hexagonal WC (space group P-6m2), +0.5% biaxial strain in the (0001) plane by PET-OMat-S (machine-learned potential) → total energy per atom referenced to zero strain 1.345 meV atom⁻¹, direction-averaged in-plane stress σip (positive for tension) 4.039 GPa
ZrSiC2 (space group R3m), under uniaxial strain of +1.5% in the [0001] direction by r2SCAN → total energy per atom referenced to zero strain 2.996 meV atom⁻¹, uniaxial stress (tension positive) 4.779 GPa
Ca2SiCO6 (space group R32), +1.2% biaxial strain in the (0001) plane by SevenNet-l3i5 (machine-learned potential) → total energy per atom referenced to zero strain 1.795 meV atom⁻¹, direction-averaged in-plane stress σip (positive for tension) 1.755 GPa
AlN, under uniaxial strain of +0.8% in the [11-20] direction by PBE → total energy per atom referenced to zero strain 0.666 meV atom⁻¹, uniaxial stress (tension positive) 2.461 GPa
2H-MoTe2 (space group P63/mmc), +2% biaxial strain in the (0001) plane by rev-vdW-DF2 → total energy per atom referenced to zero strain 8.897 meV atom⁻¹, direction-averaged in-plane stress σip (positive for tension) 2.809 GPa
Sr2HfRuO6 (space group P4/mcc), +2.4% equibiaxial strain in (001), other strain components zero by MACE-MPA-0 (machine-learned potential) → total energy per atom referenced to zero strain 15.62 meV atom⁻¹, direction-averaged in-plane stress σip (positive for tension) 7.438 GPa
Sb2Te3, 2D slab, under an in-plane biaxial strain of +1% by PET-OMAD-S+D3(BJ) (machine-learned potential) → total energy per atom referenced to zero strain 0.961 meV atom⁻¹, average in-plane stress (tensile positive) 0.502 N/m
pyrite-type CdS2, under uniaxial strain of +2% in the [111] direction by PET-OMat-S (machine-learned potential) → total energy per atom referenced to zero strain 1.765 meV atom⁻¹, uniaxial stress (tension positive) 1.289 GPa
theta-Al2O3 (space group C2/m), +1.12% shear strain between [001] and [010] by rigid-ion Morse (force field) → total energy per atom referenced to zero strain 0.241 meV atom⁻¹, σ_shear 0.772 GPa
M'-YTaO4 (space group P2/c), -0.75% biaxial strain in the (001) plane by LDA → total energy per atom referenced to zero strain 1.306 meV atom⁻¹, direction-averaged in-plane stress σip (positive for tension) -2.417 GPa
In5GaAs6 (space group Cm), +3.6% biaxial strain in the (001) plane, other dimensions held by r2SCAN → total energy per atom referenced to zero strain 28.85 meV atom⁻¹, direction-averaged in-plane stress σip (positive for tension) 4.340 GPa
perovskite KTaO3, -3.6% equibiaxial strain in (001), other strain components zero by PBEsol → total energy per atom referenced to zero strain 63.57 meV atom⁻¹, direction-averaged in-plane stress σip (positive for tension) -24.15 GPa
W4Se5Te3 (space group P3m1), -2.25% uniaxial strain along [1-100] by PBE+D3(BJ) → total energy per atom referenced to zero strain 6.202 meV atom⁻¹, uniaxial stress (tension positive) -4.147 GPa
PbSbAsO6 (space group P312), +2% equibiaxial strain in (0001), other strain components zero by WC → total energy per atom referenced to zero strain 11.95 meV atom⁻¹, direction-averaged in-plane stress σip (positive for tension) 6.552 GPa
CdTe, under uniaxial strain of +0.5% in the [111] direction by PBE+D3(BJ) → total energy per atom referenced to zero strain 0.129 meV atom⁻¹, uniaxial stress (tension positive) 0.236 GPa
Sc3In2N5 (space group R-3m), +1.5% biaxial strain in the (0001) plane, other dimensions held by PBE → total energy per atom referenced to zero strain 7.725 meV atom⁻¹, direction-averaged in-plane stress σip (positive for tension) 6.580 GPa
VTa2NbS8 (space group Pmmm), ε_biax = -2% in the (001) plane by PBEsol (remark: doubtful) → total energy per atom referenced to zero strain 14.76 meV atom⁻¹
ordered ZnIn0.5Al1.5O4 (space group Cm), ε_biax = -4.5% in the (100) plane by PBE → total energy per atom referenced to zero strain 52.48 meV atom⁻¹, direction-averaged in-plane stress σip (positive for tension) -18.46 GPa
InAlPAs (space group R3m), +3% biaxial strain in the (0001) plane by GFN1-xTB (tight binding) → total energy per atom referenced to zero strain 14.54 meV atom⁻¹, direction-averaged in-plane stress σip (positive for tension) 3.203 GPa
La2ZrTiO7 (space group Cmc2_1), under uniaxial strain of +2% in the [100] direction by PBEsol → total energy per atom referenced to zero strain 2.774 meV atom⁻¹, uniaxial stress (tension positive) 3.792 GPa
alpha-CdSO4, under uniaxial strain of -1.5% in the [001] direction by MACE-MPA-0 (machine-learned potential) → total energy per atom referenced to zero strain 0.519 meV atom⁻¹, uniaxial stress (tension positive) -0.882 GPa
rhombohedral Al4C3 (space group R-3m), +1% uniaxial strain along [0001] by PBEsol → total energy per atom referenced to zero strain 1.286 meV atom⁻¹, uniaxial stress (tension positive) 3.537 GPa
Ta2Nb2WC5 (space group R-3m), ε_biax = -1% in the (0001) plane by r2SCAN → total energy per atom referenced to zero strain 4.392 meV atom⁻¹, direction-averaged in-plane stress σip (positive for tension) -6.217 GPa
LaAgOS (space group P3m1), under uniaxial strain of +3.6% in the [1-100] direction by PBE → total energy per atom referenced to zero strain 3.075 meV atom⁻¹, uniaxial stress (tension positive) 1.338 GPa
ThTi2O6 (space group C2/c), under uniaxial strain of +1% in the [010] direction by PBEsol → total energy per atom referenced to zero strain 0.654 meV atom⁻¹, uniaxial stress (tension positive) 1.712 GPa
ordered Mg0.75Zn0.25O (space group Pm-3m), ε_biax = +1% in the (001) plane by PET-OMat-S (machine-learned potential) → total energy per atom referenced to zero strain 1.598 meV atom⁻¹, direction-averaged in-plane stress σip (positive for tension) 2.541 GPa
ordered PbS0.25Se0.25Te0.5 (space group C2/m), under uniaxial strain of -1.5% in the [100] direction by GFN1-xTB (tight binding) → total energy per atom referenced to zero strain 0.938 meV atom⁻¹, uniaxial stress (tension positive) -0.713 GPa
ordered Sb2Se0.5Te2.5, 2D slab, under an in-plane biaxial strain of +1% by PET-MAD-S 1.6 (machine-learned potential) → total energy per atom referenced to zero strain 1.414 meV atom⁻¹, average in-plane stress (tensile positive) 0.711 N/m
zinc-blende BP, ε_biax = -1.5% in the (001) plane by GFN1-xTB (tight binding) → total energy per atom referenced to zero strain 5.885 meV atom⁻¹, direction-averaged in-plane stress σip (positive for tension) -5.369 GPa
CrSi2-type HfSn2, ε_biax = +2.4% in the (0001) plane by r²SCAN+SOC (remark: doubtful) → total energy per atom referenced to zero strain 16.93 meV atom⁻¹
Mn3Al (space group I4/mmm), +1% biaxial strain in the (001) plane by r2SCAN (remark: doubtful) → total energy per atom referenced to zero strain 1.223 meV atom⁻¹, direction-averaged in-plane stress σip (positive for tension) 1.638 GPa
nevskite (BiSe) (space group P-3m1), +1.5% biaxial strain in the (0001) plane by LDA → total energy per atom referenced to zero strain 3.144 meV atom⁻¹, direction-averaged in-plane stress σip (positive for tension) 1.202 GPa